{"compound": "bixbyite In2O3", "space_group": "Ia-3", "system": "Te on O's site, net spin 0 μB at charge +4 and 1 μB at charge +3", "method": "HISS", "remark": "it has rearranged away from the named sites; one charge is never the lowest (negative U); the host also self-traps holes; from an extrapolated curve; such barriers missed their lab check, and real ones can be far lower", "Marcus capture barrier (hole capture at charge +3) [eV]": 0.29}
{"compound": "alpha-quartz silicon dioxide", "system": "F_O–Hf_Si center, N↑ − N↓ equivalent to 0 μB at q = +1 and 1 μB at q = 0, higher-lying local minimum at q = 0", "method": "DD-r2SCAN", "remark": "it has rearranged away from the named sites; one charge is never the lowest (negative U); other motions may carry the capture; one vibration describes it poorly; such barriers missed their lab check, and real ones can be far lower", "Marcus capture barrier (electron capture at charge +1) [eV]": 0.07}
{"compound": "alpha-Al2O3", "space_group": "R-3c", "system": "Au on Al's site, net spin 1 μB at charge +1 and 2 μB at charge 0", "method": "DD-r2SCAN", "remark": "such barriers missed their lab check, and real ones can be far lower", "Marcus capture barrier (hole capture at charge 0) [eV]": 0.49}
{"compound": "magnesia (MgO)", "space_group": "Fm3̄m", "system": "Hg_Mg, spin magnetic moments of 0 and 1 μB in charge states 0 and -1, respectively", "method": "DD-r2SCAN", "remark": "such barriers missed their lab check, and real ones can be far lower", "Marcus capture barrier (electron capture at charge 0) [eV]": 0.03}